Simulation summary

Task: estimate the r²SCAN+D3(BJ)-ATM result for trigonal indium aluminum nitride (InAl3N4) in No. 156.
Answer: volume 12 Å³/atom

Q: What does rVV10 give for cubic ruthenium silicide (RuSi2) in No. 225?
A: The volume is 16 Å³/atom.

Q: What does PBEsol give for rhombohedral indium gallium aluminum antimonide (In2Ga2AlSb5) in No. 160?
A: The volume is 31 Å³/atom.

Q: What does PBEsol give for rhombohedral scandium indium aluminum nitride (Sc2InAl2N5) in No. 166 (R-3m ordering, 25% unlike pairs)?
A: The volume is 10 Å³/atom.

Q: What does r²SCAN give for monoclinic HfGe2Si3N8 in No. 5?
A: The volume is 11 Å³/atom.

Task: estimate the PET-OMAD-S (machine-learned potential) result for NaCdSb in P4/nmm.
Answer: volume 27 Å³/atom

Task: estimate the PBE result for tetragonal vanadium tungsten oxide (VWO5) in No. 107.
Answer: volume 17 Å³/atom

Q: What does PBEsol give for tetragonal FeMn3Zn4 intermetallic in No. 123 ((001) plane strained biaxially by +1%)?
A: The volume is 13 Å³/atom.